Calculated properties

When chalcopyrite MgSiAs2 (110) (film 10.5 angstroms in thickness) is calculated with HSEsol, the EA is 4.09 eV.

When the (11-20) surface of Cd2SeTe (P3m1) (9.1 Å film) is calculated with revPBE, the EA is 3.98 eV.

We ran BLYP on a 2D sheet of orthorhombic ordered W0.5Mo0.5Se2 (Pmmn, #59) (thickness of 4 layers) and found that its EA is 3.73 eV.

When the (110) surface of chalcopyrite AgInSe2 (I-42d) (8.6 Å film) is calculated with PBE, the EA is 4.50 eV.